DFT results

[rev-vdW-DF2] SiH3 adsorbed on Si-terminated tetragonal MoSi2(112) precovered with 2.4 (CH3)3CN per nm², 1.65 nm² cell: shortest bond from adsorbate Si to surface Si = 2.40 Å, longest Si-H bond length within the adsorbate = 1.50 Å
[rev-vdW-DF2] SiH3SiH2 on Si-terminated C54 TiSi2(111) with preadsorbed C6H6 (1.7 nm⁻²), 1.82 nm² cell: shortest bond from adsorbate Si to surface Si = 2.36 Å, shortest bond from adsorbate Si to surface Ti = 2.84 Å, shortest bond from adsorbate H to surface Ti = 2.14 Å, longest Si-H bond length within the adsorbate = 1.55 Å, Si-Si bond length within the adsorbate = 2.35 Å
[rev-vdW-DF2] SiHCl2 adsorbed on Si-terminated Mo3Si(110) precovered with 17.0 O per nm², 1.35 nm² cell (remark: the surface itself rearranges; the layer has a lower arrangement that the search missed; the search may have missed a lower arrangement of the layer; may include a further rebuilding of the surface): shortest bond from adsorbate Si to surface Si = 2.35 Å, longest Cl-Si bond length within the adsorbate = 2.06 Å, Si-H bond length within the adsorbate = 1.49 Å